Simulation summary

OH-terminated amorphous HfO2 (6.7 OH nm⁻²), reaction [C6H6N]* + HfCpCl3 → Cl* + [C6H6N]Hf(C5H5)Cl2 (HfCpCl3 = trichloro(cyclopentadienyl)hafnium) at a full inhibitor layer of aniline (bound by aniline + OH* → C6H6N* + H2O; 4.2 per nm²), less one molecule per cell,, 1.19 nm² of surface per supercell | HSE06-D3(BJ)//r2SCAN+rVV10 (remark: not checked against measurements; from a constrained structure, not a true saddle; one patch of a glass that a learned potential made) | apparent barrier (transition state vs. separated reactants): 0.05 eV | reaction barrier from the adsorbed state: 0.98 eV
clean TiN(100) surface, dicarbonyl(methylcyclopentadienyl)(nitrosyl)molybdenum adsorbed on a full inhibitor layer of aniline (bound by aniline → C6H6N* + ½ H2; 4.5 per nm²), less one molecule per cell,, 1.78 nm² of surface per supercell | r2SCAN+rVV10 (remark: not checked against measurements; its electronic state is in doubt) | adsorption energy of the intact molecule, negative when bound: -0.74 eV